First-principles data

hexagonal BaBPF10 (P-62m, No. 189), biaxially strained by +1% in the (0001) plane
functional: GGA-PBE
remark: doubtful
direction-averaged hole mass mh (harmonic mean): 7.835 m0

3C-SiC, +0.75% axial strain in the [110] direction
functional: WC
direction-averaged hole mass mh (harmonic mean): 0.483 m0
expt.: unstrained SiC (3C, F-43m): hole mass 0.45 m_e

SiGe (P3m1), +2.25% shear strain between [1-100] and [0001]
functional: rSCAN
direction-averaged hole mass mh (harmonic mean): 0.160 m0

trigonal GaB2N2P (P3m1, No. 156)
functional: GLLB-SC
direction-averaged hole mass mh (harmonic mean): 0.388 m0

AlB3N4 (P3m1), -1% biaxial strain in the (11-20) plane
functional: r²SCAN+D4
direction-averaged hole mass mh (harmonic mean): 0.969 m0

monoclinic K2CoI4 (P2_1/m, No. 11)
functional: GGA-PBEsol
remark: doubtful
direction-averaged hole mass mh (harmonic mean): 2.875 m0

tetragonal MgCdPb2O4 (P4mm, No. 99)
functional: r²SCAN+rVV10
remark: doubtful
direction-averaged hole mass mh (harmonic mean): 1.039 m0

trigonal Zn2SSe (P3m1, No. 156)
functional: PBE+D3
direction-averaged hole mass mh (harmonic mean): 0.319 m0